Computed values

## CaF$_{6}$Mg$_{2}$ (P$\bar{3}$1m, trigonal)
r²SCAN results
calculated energy band gap: 8.2 eV

## CaSc2Te4 (R-3m)
HSE results
calculated energy band gap: 1.6 eV